Q: What does r²SCAN ΔSCF on r²SCAN+rVV10 geometries give for a surface S atom (bonded to H and Zn, and to O of the adsorbate; donating an H bond to S; 0.2 Å below the adsorbate-free surface's top heavy atom) beside reacted atomic O (turned into OH (with H from the slab, on S)) on sphalerite-type ZnS(110) with one H2S for each top-layer Zn, one third of them dissociated into SH and H (coverage 0.82 per nm²) (remark: its lab check passed, but had no case like this; the surface is metastable, as it has a lower form; other products may be lower)?
A: The initial-state part of the S 2p3/2 shift (relative to the substrate's own line) is 2.43 eV.